Computed values

| compound | symmetry | system | method | remark | γ_surf [J m⁻²] |
|---|---|---|---|---|---|
| uranium boron carbide(100) slab | Cmcm, #63 | thickness t = 3.6 Å | r2SCAN+SOC | doubtful: it includes the strain energy of another functional's geometry | 2.59 |